Simulation summary

With B2GP-PLYP-D3(BJ)//ωB97X-D3(BJ), we obtain for the gas-phase dissociative ionization e⁻ + CF3I → CF3⁺ + I + 2 e⁻ (remark: this method's mean absolute error is over its lab check's limit) a thermodynamic threshold energy at 0 K of 11.24 eV.